DFT results

r²SCAN predicts that Gd4Al4O11 (P1) has a shear elastic modulus of 112 GPa, a Young's modulus of elasticity of 278 GPa, a Poisson coefficient of 0.24, a crystal density of 7.35 g/cm³, a hydrostatic bulk modulus of 176 GPa and a universal anisotropic index of 0.29.
r2SCAN+U predicts that Cu3Fe2(SeO3)6 (P21/c) has a shear elastic modulus of 33.4 GPa, a Young's modulus of elasticity of 83.8 GPa, a Poisson coefficient of 0.26, a crystal density of 4.53 g/cm³, a hydrostatic bulk modulus of 53.0 GPa and a universal anisotropic index of 0.99.
r²SCAN gives HfRhGe (Pnma, No. 62) a shear elastic modulus of 87.4 GPa, a Young's modulus of elasticity of 227 GPa, a Poisson coefficient of 0.30, a crystal density of 12 g/cm³, a hydrostatic bulk modulus of 187 GPa and a universal anisotropic index of 0.17.
r²SCAN gives Ti2Ru3Ga (P-3m1) a shear elastic modulus of 102 GPa, a Young's modulus of elasticity of 267 GPa, a Poisson coefficient of 0.31, a crystal density of 9.23 g/cm³, a hydrostatic bulk modulus of 231 GPa and a universal anisotropic index of 0.02.
r²SCAN predicts that BaAgInGa2 (Imm2) has a shear elastic modulus of 27.2 GPa, a Young's modulus of elasticity of 69.4 GPa, a Poisson coefficient of 0.28, a crystal density of 6.74 g/cm³, a hydrostatic bulk modulus of 51.2 GPa and a universal anisotropic index of 0.41.
r2SCAN+U+rVV10 gives Mn3FeO8 (R-3m) a shear elastic modulus of 50.1 GPa, a Young's modulus of elasticity of 124 GPa, a Poisson coefficient of 0.24, a crystal density of 4.65 g/cm³, a hydrostatic bulk modulus of 45.9 GPa and a universal anisotropic index of 12.
r²SCAN predicts that ordered BaMg0.75Zn0.25 (P4/mmm, No. 123) has a shear elastic modulus of 12.0 GPa, a Young's modulus of elasticity of 29.4 GPa, a Poisson coefficient of 0.23, a crystal density of 3.59 g/cm³, a hydrostatic bulk modulus of 17.8 GPa and a universal anisotropic index of 1.2.
r²SCAN gives Ti3CAsN (P-3m1, No. 164) a shear elastic modulus of 136 GPa, a Young's modulus of elasticity of 335 GPa, a Poisson coefficient of 0.23, a crystal density of 5.68 g/cm³, a hydrostatic bulk modulus of 210 GPa and a universal anisotropic index of 0.15.